Crystal & Symmetry & Case & Theory & Remark & Result \\
\hline
amorphous In-Ga-Zn oxide (In:Ga:Zn = 2:1:1) & - & Ga atom (bonded to 5 O; 3.19 Å from the defect) at interstitial H (charge -1; as H on metal; nearest metals In at 1.9 Å, In at 2.0 Å, Ga at 3.2 Å, Ga at 3.3 Å and In at 3.3 Å) & r2SCAN meta-GGA & not checked against measurements; a learned potential made the glass; usually not the lowest form at this charge; without the cell's charged background, about 0.2 eV higher per unit of positive charge; with the core hole its sign may differ & initial-state Ga 1s binding-energy shift (relative to its element's mean in the defect-free film) 0.00 eV; initial-state Ga 1s binding-energy shift (relative to the same atom without the defect) 0.00 eV \\
InGaZnO4 & P2/m & vacancy of Zn, Ga and Zn ordered in rows, charge -1, spin 1/2, about Cs symmetry, nucleus: O with 2 Ga at 1.84 Å and 1 Zn at 2.16 Å, 3.06 Å from the atom with the most spin & r2SCAN on HSE06 geometries & this charge is never the stable one & quadrupole coupling eQVzz/h of ¹⁷O -4.22 MHz; net spin on the atom (in its Voronoi cell) 0.072 electrons \\
the aqueous half-reaction [SeO2(OH)2] + 2 H⁺ + 2 e⁻ ⇌ [SeO(OH)2] + H2O & - & - & PBE0-D3(BJ)/SMD//B3LYP-D4 with no outer waters & the same calculation in ωB97M-V/SMD missed its lab check; the method's mean absolute error on like measurements is 0.38 V & standard reduction potential vs SHE 1.20 V \\
monoclinic (P21/c) HfO2 with Al on 6.25% of the cation sites and Ta on 6.25% of the cation sites & - & stress-free, one quasi-random Hf28Al2Ta2O64 cell & r2SCAN+rVV10 & - & effective coordination number of Al 5.4; mean bond length of Al 1.948 Å; effective coordination number of Hf 6.6; mean bond length of Hf 2.119 Å; effective coordination number of Ta 6.6; mean bond length of Ta 2.038 Å \\
non-crystalline Ta2O5 & - & one H2O molecule, most favorable site in one cell, center to nearest glass atom 1.84 Å before insertion, shortest contact after insertion 1.55 Å for H–O, no thermal motion & r2SCAN+rVV10 & a learned potential made the glass; bonds of the glass change; for the intact gas, which may also react with the glass & harmonic wavenumber of the guest with the glass held still (7th highest mode) 410 cm-1; harmonic wavenumber of the guest with the glass held still (8th highest mode) 360 cm-1; harmonic wavenumber of the guest with the glass held still (9th highest mode) 220 cm-1 \\
HfZrO4 & Pc & vacancy of O, on the O site with 2 Hf + 2 Zr neighbours at a mean 2.19 Å, net spin 1 μB at charge -1 and 0 μB at charge -2 & r2SCAN meta-GGA & one charge would lose its carrier to a band; the host also self-traps holes; such energies were too low in their lab check & vertical emission energy if radiative (hole capture at charge -2) 3.80 eV \\
a free-standing (001) film of 2 cation layers cut from polar orthorhombic (Pca21) HfO2 & - & polar axis c, 1×2 cell, with 1 × (O²⁻ added on the positive face and O²⁻ taken off on the negative face) per 52 Å² cell, faces named by its polarization as cut & r2SCAN+rVV10 & not checked against measurements; the film left that phase as it relaxed, and what it became depends on the search & mean bond length of O bound to 2 cations (at the polarization's positive face) 1.96 Å; mean Bader charge of O bound to 2 cations (at the polarization's positive face) -1.22 e; mean bond length of O bound to 3 cations (at the polarization's positive face) 2.11 Å; mean Bader charge of O bound to 3 cations (at the polarization's positive face) -1.35 e; mean bond length of O bound to 4 cations (at the polarization's positive face) 2.22 Å; mean Bader charge of O bound to 4 cations (at the polarization's positive face) -1.35 e \\
zinc blende GeSi & - & Nb_{Si}, ordered approximant, q = -1 defect with 2 unpaired e⁻, 1E20 defects/cc, free-carrier scattering not included & r2SCAN + T-matrix and Boltzmann transport & this method missed its lab check on dopants that give free carriers; leaves out scattering by the defect's spin or reorientation; the real, disordered material conducts heat much less well & mean phonon-defect scattering rate from the mass change alone (0.5 THz) 0.0079 ns⁻¹; mean phonon-defect scattering rate from the mass change alone (1 THz) 0.15 ns⁻¹; mean phonon-defect scattering rate from the mass change alone (1.5 THz) 1.0 ns⁻¹; mean phonon-defect scattering rate from the mass change alone (2 THz) 6.4 ns⁻¹; mean phonon-defect scattering rate from the mass change alone (3 THz) 39 ns⁻¹; mean phonon-defect scattering rate from the mass change alone (4 THz) 18 ns⁻¹ \\
baddeleyite (ZrO2) & - & Si_{Zr}, M_tot = 1 μ_B at q = +1, M_tot = 0 μ_B at q = 0, metastable state at q = 0 & DD-r2SCAN & it has rearranged away from the named sites; such values missed their lab check & emission width at 0 K (electron capture at charge +1) 0.61 eV \\
Co at the symmetric (11-24)[1-100] tilt GB in Ru (hcp) & - & dopant on Ru site, 1.55 dopant atoms/nm² & r2SCAN + Landauer transport & this method missed its lab check on pure metals' clean boundaries; what a magnetic solute adds depends strongly on the functional; the functionals differ on the solute's moment; may not be converged & specific resistance of one spin channel alone (spin up) 1.51 fΩ m²; specific resistance of one spin channel alone (spin down) 1.53 fΩ m² \\
gaseous SiCpCl⁻ & - & doublet, rearranged, anion of: chloro(cyclopentadienyl)silicon & ωB97X-D3(BJ) & - & zero-point energy 2.289 eV \\
alpha-quartz SiO2 & P3221 & Hf on Si's site next to interstitial O, charge -2, C1 symmetry & RPBE at r2SCAN's lattice & - & bond length O-Si (at the defect) 1.700 Å \\